Computed values

When SrPd(PO4)2 in C2/c is calculated with r²SCAN, the shortest P–O bond length is 1.51 Å, the shortest Pd–O bond length is 1.96 Å and the shortest Sr–O bond length is 2.59 Å.

We ran r2SCAN+U on K2Cu(SeO4)2 in P-1 and found that its shortest Se–O bond length is 1.63 Å, its shortest Cu–O bond length is 1.94 Å and its shortest K–O bond length is 2.69 Å.

We ran r2SCAN+rVV10 on triclinic C<sub>12</sub>H<sub>15</sub>NO<sub>4</sub> in P-1 and found that its shortest H–O bond length is 1.00 Å, its shortest C–H bond length is 1.08 Å, its shortest O–N bond length is 1.23 Å, its shortest C–O bond length is 1.33 Å and its first-neighbor distance r(C–C) is 1.38 Å.

We ran r2SCAN+rVV10 on monoclinic CH<sub>3</sub>NH<sub>3</sub>InI<sub>3</sub> in Pm and found that its shortest N–H bond length is 1.02 Å, its shortest H–C bond length is 1.09 Å, its shortest H–I bond length is 2.72 Å and its shortest In–I bond length is 3.02 Å.